First-principles data

* T′-La2CuO4 (I4/mmm), +2.4% uniaxial strain along [110]: DFT-PBEsol (remark: doubtful) mean transverse strain -0.575 %
* CuPt-ordered GaAlAs2 (R3m), +0.75% uniaxial strain along [0001]: DFT-PBEsol mean transverse strain -0.152 %
* zeta′-Au$_5$Sn, -2% uniaxial strain along [11-20]: DFT-PBE mean transverse strain 0.880 %
* TiNbRu$_2$ (P4/mmm, no. 123), -1.5% uniaxial strain along [110]: DFT-PBEsol mean transverse strain 0.539 %
* Li$_2$BiNbO$_6$ (R3, no. 146), +1.5% uniaxial strain along [0001]: DFT-PBEsol mean transverse strain -0.429 %
* h-BN (P63/mmc), +1% uniaxial strain along [11-20]: rev-vdW-DF2 mean transverse strain -0.082 %
* dibismuth tetroxide (BiO$_2$) (P4$_2$/mnm, no. 136), +2.4% uniaxial strain along [001]: DFT-r2SCAN mean transverse strain -0.936 %
* In4Al2As3Sb3 (P3m1), +0.8% uniaxial strain along [11-20]: DFT-PBEsol mean transverse strain -0.259 %
* IrCuAl$_2$ (P6$_3$mc, no. 186), +1.2% uniaxial strain along [1-100]: DFT-PBEsol mean transverse strain -0.338 %
* BaIn$_2$ (P4/nmm, no. 129), -3% uniaxial strain along [110]: DFT-PBEsol mean transverse strain 0.647 %
* ordered Ge$_{0.25}$Si$_{0.75}$ (P3m1, no. 156), -0.8% uniaxial strain along [0001]: DFT-PBE mean transverse strain 0.111 %
* ordered MoS$_{1.5}$Se$_{0.5}$ (P3m1, no. 156), +1.2% uniaxial strain along [11-20]: PBE+D3(BJ) mean transverse strain -0.221 %
* LuFe$_6$Ge$_3$Si$_3$ (P$\bar{6}$m2, no. 187), +1.6% uniaxial strain along [0001]: DFT-PBEsol mean transverse strain -0.324 %
* Cu$_2$CdTiTe$_4$ (I$\bar{4}$2m, no. 121), -0.5% uniaxial strain along [110]: DFT-PBE mean transverse strain 0.175 %
* Pb2HfNbO6 (P4/mmm), +1% uniaxial strain along [001]: DFT-PBEsol mean transverse strain -0.235 %
* Cu$_7$In$_3$ (C2, no. 5), +1% uniaxial strain along [010]: DFT-PBE (remark: doubtful) mean transverse strain -0.292 %
* titanium monosulphide (TiS) (P6$_3$/mmc, no. 194), -1% uniaxial strain along [0001]: DFT-PBE mean transverse strain 0.346 %
* MnFe$_2$Ni (P4/mmm, no. 123), +2% uniaxial strain along [001]: DFT (LDA) (remark: doubtful) mean transverse strain -0.642 %
* Mo2SeTe3 (P3m1), +1% uniaxial strain along [0001]: rVV10 mean transverse strain -0.085 %
* Ta$_2$GaC MAX phase, +0.5% uniaxial strain along [0001]: DFT-PBE mean transverse strain -0.172 %
* Mo$_2$S$_2$TeSe (P3m1, no. 156), -0.5% uniaxial strain along [11-20]: rev-vdW-DF2 mean transverse strain 0.104 %
* RhCo$_2$ (P$\bar{6}$m2, no. 187), +2% uniaxial strain along [0001]: DFT-PBE mean transverse strain -0.405 %
* MnAuAl$_4$ (I422, no. 97), +0.75% uniaxial strain along [001]: DFT-PBE mean transverse strain -0.267 %
* ordered Ge$_{0.75}$Si$_{0.25}$ (P3m1, no. 156), +2.4% uniaxial strain along [1-100]: DFT-PBEsol mean transverse strain -0.451 %
* ordered TiGa$_{0.5}$Al$_{0.5}$ (P4/mmm, no. 123), +1.5% uniaxial strain along [110]: DFT-PBE mean transverse strain -0.453 %
* AlB2-type yttrium diboride (P6/mmm, no. 191), +0.75% uniaxial strain along [1-100]: DFT-PBEsol mean transverse strain -0.109 %
* Sr$_2$ZrTiO$_6$ (I4/m, no. 87), -1% uniaxial strain along [001]: DFT-r2SCAN mean transverse strain 0.293 %
* Li$_5$NCl$_2$ (R$\bar{3}$m, no. 166), +1.5% uniaxial strain along [1-100]: DFT-r2SCAN mean transverse strain -0.303 %
* Hf$_5$CN$_4$ (R$\bar{3}$m, no. 166), -2% uniaxial strain along [0001]: DFT-PBEsol mean transverse strain 0.561 %
* In$_2$GaAlO$_6$ (R3, no. 146), -1.5% uniaxial strain along [11-20]: DFT-PBEsol mean transverse strain 0.505 %
* WZ gallium monoarsenide, +0.75% uniaxial strain along [0001]: DFT-PBEsol mean transverse strain -0.131 %
* WMoSe$_2$Te$_2$ (P3m1, no. 156), -0.75% uniaxial strain along [11-20]: rev-vdW-DF2 mean transverse strain 0.147 %